First-principles data

According to rVV10, Hf4Te5S3 (Cm) has a formation energy per atom of -1.09 eV atom⁻¹.

According to rev-vdW-DF2, a freestanding sheet of ZrP₂O₆F₂ (No. 164) (1L) has a formation energy per atom of -2.82 eV atom⁻¹.

At the r2SCAN+D4+SOC level, In3Al2PSb4 (R3m) (remark: doubtful: it includes the strain energy of another functional's geometry) shows a formation energy per atom of -0.24 eV atom⁻¹.

At the r2SCAN+SOC level, BaCaZn (No. 129) (remark: doubtful: it includes the strain energy of another functional's geometry) shows a formation energy per atom of -0.14 eV atom⁻¹.

According to AM05, Ba₃La₃YO₉ (No. 146) (remark: doubtful: it includes the strain energy of another functional's geometry) has a formation energy per atom of -3.16 eV atom⁻¹.

At the PBEsol level, Mn₄Ir₂Co₄CuAuAl₄ (No. 121) shows a formation energy per atom of -0.33 eV atom⁻¹.

According to SevenNet-l3i5 (machine-learned potential), LaBi₃ (No. 139) has a formation energy per atom of -0.55 eV atom⁻¹.

At the SG4 level, SrAg2Al2 (P4/nmm) (remark: doubtful: it includes the strain energy of another functional's geometry) shows a formation energy per atom of -0.23 eV atom⁻¹.

At the PBEsol level, Sn2Pb2GeSTe4 (Imm2) shows a formation energy per atom of -0.30 eV atom⁻¹.

At the HSE06 level, La₅Ag₄ (No. 12) (remark: doubtful: it includes the strain energy of another functional's geometry) shows a formation energy per atom of -0.19 eV atom⁻¹.

At the r2SCAN+D4 level, a sheet of SiTe (Cmc21) (1 layer) shows a formation energy per atom of 0.04 eV atom⁻¹.

According to LDA, Pb₃Sc₄O₉ (No. 166) (remark: doubtful: it includes the strain energy of another functional's geometry) has a formation energy per atom of -2.96 eV atom⁻¹.